{"compound": "gaseous Ni(CO)2(NCMe)", "system": "name: (acetonitrile)dicarbonylnickel", "method": "B2GP-PLYP-D3(BJ)//ωB97X-D3(BJ)", "remark": "not checked against measurements", "adiabatic electron affinity [eV]": 0.27, "anion vertical detachment energy [eV]": 1.06}
{"compound": "gaseous CoMe(CO)2", "system": "name: dicarbonyl(methyl)cobalt", "method": "ωB97M-V//ωB97X-D3(BJ)", "remark": "not checked against measurements; unsure, as CCSD(T) disagrees; spin-contaminated", "adiabatic electron affinity [eV]": 1.09}
{"compound": "gaseous GeH(NMe3)", "system": "name: hydrido(trimethylamine)germanium", "method": "ωB97M-V//ωB97X-D3(BJ)", "remark": "not checked against measurements", "adiabatic electron affinity (the anion is in loosely held pieces) [eV]": 0.20}
{"compound": "gaseous Ir(OMe)", "system": "name: methoxoiridium", "method": "CCSD(T)//ωB97X-D3(BJ)", "remark": "not checked against measurements; a ground state's spin is unsure", "adiabatic electron affinity [eV]": 1.44}
{"compound": "gaseous Si(CF3)F", "system": "name: fluoro(trifluoromethyl)silicon", "method": "r2SCAN-D4//ωB97X-D3(BJ)", "remark": "this method's mean absolute error is over its lab check's limit", "adiabatic electron affinity [eV]": 1.60}
{"compound": "gaseous ZnEt(PMe3)", "system": "name: ethyl(trimethylphosphine)zinc", "method": "ωB97M-V//ωB97X-D3(BJ)", "remark": "not checked against measurements", "adiabatic electron affinity (the anion is in loosely held pieces) [eV]": 0.73}
{"compound": "gaseous SiFCl2", "system": "name: dichlorofluorosilyl radical", "method": "r2SCAN-D4//ωB97X-D3(BJ)", "remark": "this method's mean absolute error is over its lab check's limit", "adiabatic electron affinity [eV]": 2.57}
{"compound": "gaseous CFCCF", "method": "ωB97M-V//ωB97X-D3(BJ)", "remark": "not checked against measurements; a ground state's spin is unsure", "adiabatic electron affinity [eV]": 1.62}